First-principles data

- corundum (Al₂O₃), Taᵢ, overall spin moment 1 μB when the defect charge is +2, 2 μB when it is +1: DD-r²SCAN + one-dimensional multiphonon theory with HSE06 coupling (remark: one charge is never the lowest (negative U); other routes probably dominate; such values missed their lab check badly, and real capture can be far faster) electron-capture cross section of the +2 charge state at 300 K, direct multiphonon process 8.3e-24 cm²
- rutile (TiO₂), Tc_Ti, overall spin moment 2 μB when the defect charge is +1, 3 μB when it is 0: HISS + one-dimensional multiphonon theory with HSE06 coupling (remark: the carrier changes its orbital on the way; depends on the cell's size; other routes probably dominate; such values missed their lab check badly, and real capture can be far faster) electron-capture cross section of the +1 charge state at 300 K, direct multiphonon process 2.2e-22 cm²
- bixbyite In2O3 [Ia-3], Se on O's site, net spin 1 μB at charge +1 and 0 μB at charge 0: HSE06 + one-dimensional multiphonon theory (remark: one charge is never the lowest (negative U); other routes probably dominate; such values missed their lab check badly, and real capture can be far faster) electron-capture cross section of the +1 charge state at 300 K, direct multiphonon process 4.2e-15 cm², electron-capture cross section of the +1 charge state at 150 K, direct multiphonon process 1.1e-14 cm², electron-capture cross section of the +1 charge state at 450 K, direct multiphonon process 2.4e-15 cm², direct multiphonon electron capture coefficient at 300 K for the defect in charge state +1 1.1e-07 cm³/s, thermal activation energy of σ_n near 300 K, electron capture at q = +1 -0.04 eV
- Si, Bi_Si-Clᵢ, overall spin moment 0 μB when the defect charge is +2, 1 μB when it is +1: DD-r²SCAN + one-dimensional multiphonon theory with HSE06 coupling (remark: one charge is never the lowest (negative U); the pair isn't bound at some charges; from an extrapolated curve; such values missed their lab check badly, and real capture can be far faster) direct nonradiative multiphonon hole capture cross section at T = 300 K, initial charge state +1 2.7e-18 cm²
- wurtzite GaN [P63mc], Li on Ga's site next to Zn on Ga's site, net spin 1 μB at charge 0 and 2 μB at charge -1, in a metastable form at charge -1: r²SCAN + one-dimensional multiphonon theory with HSE06 coupling (remark: the spin is unsure; such values missed their lab check badly, and real capture can be far faster) electron-capture cross section of the 0 charge state at 300 K, direct multiphonon process 1.4e-16 cm²